Calculated properties

Task: estimate the RPBE//r2SCAN+rVV10 result for H2 adsorbed on a full inhibitor layer of acetylacetone (enol) (bound by Hacac → C5H7O2* + ½ H2; 3.4 per nm²) on clean TiN(100) (1.78 nm² of surface per supercell) (remark: r2SCAN+rVV10 missed its lab check on layers' densities and losses).
Answer: molecular adsorption energy (negative if bound) 0.22 eV

Task: estimate the rev-vdW-DF2 result for CHCHCHC(a) → CHCHC(a) + CH(a) on the rhodium (111) surface (remark: not checked against measurements).
Answer: reaction energy (each species adsorbed separately) 0.00 eV

Task: estimate the r2SCAN ΔSCF on r2SCAN+rVV10 geometries result for a surface Cu atom (bonded to 9 Cu, and to Cl of the adsorbate; level with the adsorbate-free surface's top heavy atom; one of 9 alike) beside reacted SbCl3 (split into Sb (on Cu) and 3 × Cl (on Cu)) on uncovered (111) face of copper (surface coverage 1.14 nm⁻²) (remark: its lab check passed, but had no case like this; other products may be lower).
Answer: core-level Cu 2p3/2 binding energy (from the Fermi level, calibrated to one measured line) 932.65 eV, core-level Cu 2p3/2 binding-energy shift (relative to the substrate's own line) -0.15 eV, initial-state part of the Cu 2p3/2 shift (relative to the substrate's own line) -0.35 eV and final-state (screening) part of the Cu 2p3/2 shift (relative to the substrate's own line) 0.20 eV

Task: estimate the optB88-vdW//r2SCAN+rVV10 result for tetrakis(tert-butoxo)hafnium adsorbed on a full inhibitor layer of (dimethylamino)trimethylsilane (bound by SiMe3(NMe2) + H* → SiC3H9* + C2H7N; 2.8 per nm²), less one molecule per cell, on amorphous SiO2 with 4.1 OH per nm² (1.45 nm² cell) (remark: not checked against measurements; one patch of a glass that a learned potential made; the slab has a lower form).
Answer: molecular adsorption energy (negative if bound) -1.38 eV

Q: What does hybrid DFT (HSE06) give for As_O in bixbyite In₂O₃ (space group Ia3̄) (remark: an unsure finite-size correction; the host's gap may be too narrow; not checked against measurements)?
A: The transition level above valence band (+5/+3) is 1.59 eV and the transition level below conduction band (+5/+3) is 1.02 eV.

Q: What does rev-vdW-DF2 give for the reaction CF2CCHCCF* → CCCHCCF2* + F* on Al-terminated θ-CuAl2(001) (remark: the saddle has no imaginary mode on a rigid slab; the saddle is mainly another motion than the bond's breaking)?
A: The F-C distance in the transition state (breaking bond) is 1.41 Å, the net Bader charge on the adsorbate in the transition state is -3.45 e and the zero-point correction to the forward barrier is -0.02 eV.

Q: What does ωB97X-D3(BJ) give for the transition state of the gas-phase reaction Hf(CH3O)3Cp + Si(NH2)4 → Hf(NHSi(NH2)3)(CH3O)3 + CpH (singlet path; second reactant: a molecular model of an amino group; surface modeled: silicon nitride) (remark: another of the model's groups binds in the highest saddle, which may lie too low)?
A: The Hf-C distance (breaking bond) is 2.83 Å, the Hf-C Mayer bond order (breaking bond) is 0.41, the H-N distance (breaking bond) is 1.44 Å, the H-N Mayer bond order (breaking bond) is 0.30, the Hf-N distance (forming bond) is 2.23 Å and the Hf-N Mayer bond order (forming bond) is 0.62.

Task: estimate the ωB97M-V/C-PCM//B3LYP-D4 result for Ge–H bond cleavage in the germanium cluster model GeH₂(GeH₃)-H by OH⁻ in aqueous solution (3 additional explicit water molecules, 1 M etchant, direct pathway without adduct formation) (remark: this method missed its lab check; the change with temperature is unreliable; rough, as its top isn't a saddle; ωB97M-V's barriers for Ge and SiGe are far above those from measured etch rates).
Answer: log10 of the Eyring rate per bond in s⁻¹ (80 °C, 1 mol/L of etchant) -6.6

Q: What does ωB97M-V/SMD//B3LYP-D4 give for the fifth transition state in the aqueous oxidation of the Ge-Si bond of Ge(OH)3-SiH3 (a cluster model of SiGe) by HO2⁻ (3 further explicit waters, etchant at 1 mol/L, multistep oxidation; at this point: Ge-O forms, O-O breaks and 2 H transfers)?
A: The intrinsic atomic orbital charge on the central Ge is 0.86 e, the intrinsic atomic orbital charge on the leaving Si is 1.02 e and the Ge-O Wiberg bond order (forming bond) is 0.28.

Q: What does PBE0-D3(BJ)//ωB97X-D3(BJ) give for the reaction GeHF₃(g) + e⁻ → GeHF₂⁺(g) + F(g) + 2e⁻ (remark: not checked against measurements)?
A: The thermochemical threshold energy at 0 K is 14.31 eV.

Task: estimate the LAK on r2SCAN geometries result for F-43m 3C-SiC with B impurities filling 3.12% of the C sites (N_B = 1.5×10²¹ cm⁻³) (periodically doped with neutral impurities, r2SCAN cell parameters from before doping, excluding SOC) (remark: not checked against measurements; its carriers are neither clearly free nor bound; the valence band edge is ill-defined).
Answer: calculated mean energy of the minority-spin impurity band in the gap (above the valence band edge) 0.17 eV, calculated bottom of the minority-spin impurity band in the gap (above the valence band edge) -0.06 eV, calculated top of the minority-spin impurity band in the gap (above the valence band edge) 0.35 eV, filling of the minority-spin impurity band in the gap 60 %, share on B of the minority-spin impurity band in the gap 18 % and share on B's neighbors of the minority-spin impurity band in the gap 18 %

Task: estimate the LAK on r2SCAN geometries result for a Ga atom (bonded to 5 O; 2.85 Å from the defect) at interstitial H (charge -1; as a hydroxyl; nearest metals Zn at 2.5 Å, Ga at 2.9 Å, In at 2.9 Å, Ga at 2.9 Å and In at 3.0 Å) in amorphous multicomponent oxide with In, Ga and Zn cations in a mole ratio of 3:1:2 (remark: such values missed their lab check; a learned potential made the glass; it may ionize in a larger cell; metals trap two of the electrons, and in HSE06 such forms are almost never as stable as charge +1).
Answer: quadrupole coupling C_Q of ⁷¹Ga -26.8 MHz

Q: What does ωB97M-V/SMD//B3LYP-D4 give for the oxidation of the Ge–Si bond in the SiGe cluster model GeH(SiH₃)F-SiH₃ by H₂O₂ in aqueous solution (with 3 extra water molecules treated explicitly, 1 mol L⁻¹ etchant, oxidation via a multistep mechanism) (remark: this method missed its lab check)?
A: The Gibbs energy of the reactant complex relative to the separated reactants (25 °C) is 22.5 kJ/mol, the Gibbs energy of the first intermediate relative to the separated reactants (with the bond whole, 25 °C) is 76.0 kJ/mol, the Gibbs energy of the second intermediate relative to the separated reactants (with the bond broken and nothing in its place, 25 °C) is 69.9 kJ/mol, the Gibbs energy of the third transition state relative to the separated reactants (Ge-O forms, O-O breaks and 2 H transfers, 25 °C) is 99.5 kJ/mol and the Gibbs energy of the product complex relative to the separated reactants (25 °C) is -427.8 kJ/mol.

Q: What does rev-vdW-DF2 give for cyclo[C(C(CH2)2)CH(O)CHC(CH)CHCH] adsorbed on Ru(0001)?
A: The shortest bond from adsorbate C to surface Ru is 2.00 Å, the shortest bond from adsorbate O to surface Ru is 1.98 Å, the longest C-C bond length within the adsorbate is 1.54 Å and the C-O bond length within the adsorbate is 1.42 Å.

Q: What does BEEF-vdW on rescaled rev-vdW-DF2 geometries give for Ga in place of one Si atom 2.7 Å below the Si-terminated hexagonal MoSi2(10-11) surface (remark: the same calculation in rev-vdW-DF2 missed its lab check on pure metals)?
A: The substitution energy (Ga taken from gaseous GaH3 minus 3/2 H2, Si returned to solid Si) is -0.76 eV and the segregation energy (from the like site 4.5 Å deep, negative if this site is favored) is 0.00 eV.

Task: estimate the hybrid DFT (HSE06) result for substitutional Al at a Si dangling-bond site back-bonded to three N atoms near the SiO₂/Si₃N₄ interface (2.0 Å from interface 1 on the amorphous Si₃N₄ side) (remark: one site in one model; a metastable level; the glass itself may hold the carrier; includes a wider rearrangement of the stack; this method missed its lab check).
Answer: transition level above valence band of amorphous Si3N4 (+2/+1) 0.99 eV and transition level above valence band of amorphous Si3N4 (+1/0) 0.28 eV